Simulation summary

Q: What does r²SCAN give for diffusive transport of germanium along the Rh(111)/TiN(111) coincidence interface (TiN terminated by Ti) (16:13 supercell match, relative rotation 13.9°, with the strain (-0.4% and -0.4%) applied to TiN) (remark: this method missed its lab check; an idealized interface)?
A: The relative energy of substitutional Ge, referenced to the most stable Ge state there is 0.00 eV.